interstitial H near the Al₂O₃/In₀.₅Ga₀.₅As(110) interface, 0.2 Å into the amorphous Al2O3 from interface 2, the lower (110) face of In0.5Ga0.5As against Al2O3, bonded to 1 As at charge +1, bonded to 1 Al + 1 Ga at charge -1 / HISS (remark: one site in one model; one charge is only metastable; the H stays a proton, with its electrons on the stack's own atoms; the same calculation in HSE06 missed its lab check) / +1/0 CTL relative to the In₀.₅Ga₀.₅As VBM 1.34 eV